First-principles data

Crystal	Method	Nearest-neighbour N_ads–Si_surf distance [Å]	C–N bond length in the adsorbate [Å]
HN(CH₃)₂ adsorbed on the Si-terminated NbSi₂(101̄2) surface	rev-vdW-DF2	2.05	1.48